Simulation summary

Within hybrid DFT (HSE06), Ag2In2TeS3 in C2 is found to have a calculated bandgap energy of 1.32 eV.